Computed values

| Formula | Symmetry | System | Theory | Remark | Result |
|---|---|---|---|---|---|
| tantalum disilicide | P6₂22 | substitutional hafnium impurity at the tantalum site (HfTa), rich limits set by the pure elements or spontaneous vacancies, ignoring other compounds | optB86b-vdW on r²SCAN geometries | not checked against measurements | Hf impurity formation energy in the Ta-rich limit, referenced to bulk Hf -0.16 eV; Hf impurity formation energy in the Si-rich limit, referenced to bulk Hf -1.52 eV |
| IrAl | Pm-3m | interstitial Br, most stable site, Br taken from HBr with release of H2 | PBEsol on rescaled r²SCAN geometries | not checked against measurements; the real crystal is probably full of vacancies, unlike this ideal one; the small cell strains the interstitial, raising its energy | energy of solution ΔE_sol (ZPE not included) 10.64 eV; solution energy with zero-point vibrational energy (ZPVE) evaluated at the r2SCAN level 10.66 eV |